Simulation summary

compound, theory, remark, activation energy for adatom hopping on the upper terrace [eV], "hop barrier for an adatom attached at the step's foot, moving along the step [eV]", "step-edge crossing barrier for a downward hop, referenced to the adatom at the upper edge [eV]", "ΔE_ES for the hopping mechanism, E_TS(descent) − E_TS(terrace) [eV]"
Au monomer at an A step (square microfacet) on Ir(111), DFT-PBEsol, the same calculation in r2SCAN+rVV10 missed its lab check on barriers, 0.178, 0.557, 0.095, -0.206